| compound | symmetry | case | method | result |
|---|---|---|---|---|
| In3Al2P2As3 | Cm | (010) surface, 6.2 Å film | PBEsol | ionization energy 5.28 eV |
| Lu4SeS3 | Pm-3m, cubic | - | PBE | bulk modulus 97 GPa |
| CrGeTe2(10-10) surface | P-3m1, trigonal | t_film = 3.6 Å | PBE | net moment 1.00 μB/atom |
| TiSn2S6 | C2/m | sheet, 2 layers | AM05 | hole mass (harmonic mean over directions) 0.300 m_e |